Computed values

Compound & Space group & System & Functional & Median free path (heat carriers) [nm] & Median speed (heat carriers) [km/s] & Median lifetime (heat carriers) [ps] \\
\hline
CuAsTe3 & Cmc2_1, orthorhombic & T = 300 K & r²SCAN+rVV10 & 7.7 & 1.4 & 5.3 \\
ZnAlON & Pmc2_1, orthorhombic & T = 600 K & r2SCAN & 62 & 3.9 & 17 \\
MgCd2ZnTe4 & I-4, tetragonal & T = 300 K & r²SCAN+rVV10 & 190 & 1.7 & 93 \\